First-principles data

| Crystal | System | Functional | Remark | Result |
|---|---|---|---|---|
| tetragonal ZrO2 in P42/nmc with Al at 3.12% and Gd at 3.12% of the cation sites and O vacancies at 1.56% of the O sites for charge neutrality | stress-free, one quasi-random Zr30AlGdO63 cell | PBEsol | not checked against measurements | minimum pseudocubic lattice parameter 5.073 Å; middle pseudocubic lattice parameter 5.075 Å; max(a_pc, b_pc, c_pc) 5.172 Å |
| P_Se point defect in a free-standing Cairo-pentagonal PdSe2 monolayer | - | rev-vdW-DF2 | not checked against measurements | formation energy when neutral (from black P and solid Se) 0.58 eV |
| gaseous BF3(OH2) | name: aquatrifluoroboron | r2SCAN-D4//ωB97X-D3(BJ) | not checked against measurements; not a one-electron transition, so may not be a spectrum's first strong band | negative-ion vertical detachment energy (ion made up of loosely held fragments) 5.39 eV |
| the gas-phase silylation MoOCl4 + SiH2Cl2 → MoO(SiHCl2)Cl3 + HCl | - | ωB97M-V//ωB97X-D3(BJ) (ωB97X-V for some structures) | not checked against measurements | enthalpic barrier at 298 K from infinitely separated reactants along the singlet reaction path 132.6 kJ mol⁻¹ |
| gallium zinc oxide (amorphous, 1 Ga per 2 Zn) | O atom (bonded to 2 Ga and 1 Zn; to 3 Ga without the defect; 2.50 Å from the defect) at an O vacancy (charge +2; the missing O was bonded to 1 Ga and 2 Zn; nearest metals Zn at 2.1 Å, Ga at 2.5 Å, Zn at 2.5 Å, Ga at 2.6 Å and Ga at 3.7 Å) | r2SCAN | not checked against measurements; a learned potential made the glass; without the cell's charged background, about 0.2 eV higher per unit of positive charge; with the core hole its sign may differ | O 1s BE shift (initial state only) vs. mean O BE of the defect-free film 0.55 eV; ΔE_B(O 1s, initial state) with respect to the same site in the defect-free cell -0.04 eV |
| amorphous Ta2O5 with 4.7 OH per 100 Å² of surface | reaction [C2H3O2]* + MoCl5 → Cl* + [C2H3O2]MoCl4* at a full inhibitor layer of acetic acid (bound by AcOH + OH* → C2H3O2* + H2O; 3.9 per nm²), 1.27 nm² cell, gas at 10 Pa | transition-state theory on optB88-vdW//r2SCAN+rVV10 | not checked against measurements; from a constrained structure, not a true saddle; in the adsorbed product the ligand only bridges to the surface; one patch of a glass that a learned potential made; other bonds change too; the slab has a lower form; with estimated vibrations | log10 k_r (reverse reaction, k_r in s⁻¹) at 400 °C 8.0 |
| P-doped amorphous SiO2 (PSG) with eight Si atoms for every P atom (simulation cell Si32P4O74) | one HF molecule | r2SCAN on r2SCAN+rVV10 geometries | not checked against measurements; the glass is a bond-switching model | incorporation energy at the lowest-energy site (relative to the isolated gas species, negative if bound, median of 5 supercells) -0.65 eV |
| loss of H⁻ from S(O)H2 on gas-phase electron attachment to leave neutral S(O)H | - | r2SCAN-D4//ωB97X-D3(BJ) | not checked against measurements | 0 K thermochemical threshold energy 1.62 eV |
| reaction Ru(C2H5)Cp(CO)* → Ru(C2H5)(CO)* + (Cp)* on Ru(10-11) | - | harmonic transition-state theory on RPBE//rev-vdW-DF2 | a bond is so stretched that an adsorbate may be little more than its pieces; the barrier may be far too high, as the path may not begin at the reactant's lowest pose; the path may not begin at the reactant's pose | lg(k_fwd/s⁻¹) at 200 °C 0.9; lg(k_fwd/s⁻¹) at 300 °C 2.9; lg(k_fwd/s⁻¹) at 400 °C 4.3 |
| Σ57 (871)[-111] symmetric tilt grain boundary in fcc Al | - | PBEsol | not checked against measurements; the work of separation may be too high; may not be converged; may depend on the cell's size | work of separation into two free surfaces 1.97 J m-2 |
| amorphous In-Ga-Zn oxide (In:Ga:Zn = 5:1:6) | O atom (bonded to 1 In, 1 Ga and 2 Zn; 3.41 Å from the defect) at an O vacancy holding one H (charge +1; as H on metal; the missing O was bonded to 2 In and 2 Zn; nearest metals Zn at 2.0 Å, In at 2.2 Å, Zn at 2.2 Å, In at 2.3 Å and Ga at 3.7 Å) | LAK on r2SCAN geometries | such values missed their lab check; a learned potential made the glass | C_Q (e²qQ/h) of ¹⁷O 0.90 MHz |
| 6-cation-layer α-Al2O3(11-20) slab (corundum, R-3c) in vacuum | indexed on a 4.8 × 4.8 × 13.0 Å cell, with 2 HF taken up on each face per 36 Å² cell | r2SCAN+rVV10 | not checked against measurements | average Bader charge per cation in cation layer 1 from each surface, both sides averaged 2.52 e; average Bader charge per cation in cation layer 2 from each surface, both sides averaged 2.52 e; average Bader charge per cation in cation layer 3 from each surface, both sides averaged 2.52 e |